When InGa3P4 (P-4m2) is calculated with GW (G0W0@PBE), the calculated E_gap is 1.99 eV.
We ran GGA-PBE on Cd₆S₅Se (#156) and found that its calculated E_gap is 0.70 eV.
When HZO (HfZrO₄) (#7) (at 8 GPa) is calculated with GGA-PBEsol, the calculated E_gap is 4.17 eV.
When Si3C2Ge (Cm) is calculated with r²SCAN+rVV10, the calculated E_gap is 0.00 eV.
We ran PBE+D4 on InNPSb (#156) (+2% biaxial strain in the (0001) plane, other dimensions held) (remark: doubtful: the gap is so narrow that the bands may be crossed or inverted) and found that its calculated E_gap is 0.14 eV.
We ran HSE06@PBE on AlAs₆Ga₃In₂ (#8) (+2.4% shear strain between [001] and [010]) and found that its calculated E_gap is 0.73 eV.
We ran r2SCAN meta-GGA on Li₂NbO₆Ta (#83) and found that its calculated E_gap is 2.46 eV.
When CdMgSSe (#25) is calculated with mBJ, the calculated E_gap is 2.85 eV.
When θ-alumina (-1% biaxial strain in the (001) plane) is calculated with HSE06@PBE, the calculated E_gap is 6.41 eV. As measured, unstrained Al2O3 (θ, C2/m) has a band gap of 7.4 eV.
When Y2O2Se (P-3m1) (-2% uniaxial strain along [0001]) is calculated with GGA-PBEsol, the calculated E_gap is 2.16 eV.
When CsCl-type CsI (Pm-3m) (-2.4% biaxial strain in the (110) plane) is calculated with WC+SOC, the calculated E_gap is 3.34 eV. Experiment gives unstrained CsI (B2 (CsCl-type), Pm-3m) a band gap of 6.3 eV.
We ran PBE+D3(BJ) on C₅GeSi₆ (#157) and found that its calculated E_gap is 1.51 eV.